Computed values

V2O3(OH)2 (C2/m, no. 12)
functional: r2SCAN+U+rVV10
magnetic moment per atom: 0.22 μ_B/atom

C28H20CoN8O12 (C2)
functional: r2SCAN+rVV10
magnetic moment per atom: 0.04 μ_B/atom

MnGa (I41/amd, no. 141)
functional: r²SCAN
magnetic moment per atom: 1.55 μ_B/atom

Tl2VCl5 (P4/mmm, no. 123)
functional: r2SCAN+U+rVV10
magnetic moment per atom: 0.00 μ_B/atom

Rb3RuOF5 (I4mm, no. 107)
functional: r²SCAN
magnetic moment per atom: 0.00 μ_B/atom

BaU2S5 (P21/c)
functional: r²SCAN
magnetic moment per atom: 0.50 μ_B/atom

SrNi (P63/mmc, no. 194)
functional: r2SCAN+rVV10
magnetic moment per atom: 0.00 μ_B/atom

FeSnIrO6 (P-31c, no. 163)
functional: r2SCAN+U
magnetic moment per atom: 0.33 μ_B/atom